DFT results

GAM run on MgZrNi2 [P4/mmm] (remark: without LO-TO splitting) finished: highest optical phonon frequency at Γ = 300 cm-1
DFT-PBEsol run on Fr4 Sb2 Zn1 [R-3m] (remark: without LO-TO splitting) finished: highest optical phonon frequency at Γ = 273 cm-1
DFT-HSE06 run on Ca1 Cs2 F2 H2 [I4/mmm] finished: mean atomic volume = 23 Å3/atom
HSE06+D3 run on HfZrS4 [P2/m] finished: lattice parameter a = 6.303 Å, unit cell dimension b = 3.639 Å, c-axis length = 12.31 Å, density ρ = 4.747 g/cc, average distance from each atom to its closest neighbor = 2.536 Å, interaxial angle β in the conventional cell = 99.66 degrees
PET-OMat-S (machine-learned potential) run on ScNiAs [F-43m] finished: E_form = -1.0 eV atom⁻¹
MGGAC run on BaMgAu2Zn2 [P-3m1] finished: DOS within ~0.2 eV of E_F = 0.502 states/eV per atom
SevenNet-0 (machine-learned potential) run on Hf2 N4 Si1 [P-3m1] finished: mean atomic volume = 13 Å3/atom
DFT (LDA) run on Al1 Ga1 Te3 [Cc], (100) biaxial strain, ε_∥ = +2%, ε_⊥ = 0 (remark: doubtful: the k-points may have missed a band edge, or a crossing of bands) finished: calculated energy band gap = 0.4 eV